First-principles data

Calculations on KScIn2Br6 (space group R3) (70% unlike-species pairs, R3 ordering) with PBEsol (remark: doubtful: a label or description may not fit the structure that was computed) yield an energy measured from that of the R3 ordering with an unlike-pair fraction of 100% of 0.597 meV/atom.